When Lu2HfO5 (space group Imm2) is calculated with r²SCAN, the calculated least direct gap is 3.82 eV. When the HO–Si–Si–NH₂ surface dimer is calculated with r2SCAN ΔSCF with a full core hole, the Si 2p shift of the right atom is 0.46 eV.